First-principles data

crystal; space group; functional; result; expt.
CuAu-ordered AgInS2; -; DFT (r2SCAN); "density 4.85 g/cm3; E_coh per atom 3.36 eV per atom"; AgInS2 (chalcopyrite, I-42d): density 5 g/cm³ (X-ray)
Cu4HgCdS4 (copper mercury cadmium sulfide); C2, #5; DFT (r2SCAN); "density 6.10 g/cm3; energy above the lowest-energy combination of other phases 41 meV atom⁻¹; E_coh per atom 3.21 eV per atom"; -
RbCdAs; P63/mmc; DFT (r2SCAN); "density 4.68 g/cm3; energy above the lowest-energy combination of other phases 13 meV atom⁻¹; E_coh per atom 2.09 eV per atom"; -
Ti2IrCuSn2; I-42d; DFT (r2SCAN); "density 8.66 g/cm3; energy above the lowest-energy combination of other phases -51 meV atom⁻¹; E_coh per atom 5.02 eV per atom"; -
benitoite (BaTiSi3O9); -; DFT (r2SCAN); "density 3.66 g/cm3; energy above the lowest-energy combination of other phases -21 meV atom⁻¹; E_coh per atom 6.51 eV per atom"; density 3.65 g/cm³ (benitoite, 298 K)
BaRh2B2 (barium rhodium boride); I4/mmm, #139; DFT (r2SCAN); "density 6.93 g/cm3; E_coh per atom 5.64 eV per atom; N(E_F) 0.22 per eV per atom"; -
CdSb2O6; P42/mnm, #136; r2SCAN+rVV10; "density 6.85 g/cm3; energy above the lowest-energy combination of other phases 42 meV atom⁻¹; E_coh per atom 4.23 eV per atom"; -
BiBrCl6; C2; vdW-DF3-opt2; "density 3.37 g/cm3; energy above the lowest-energy combination of other phases 106 meV atom⁻¹"; -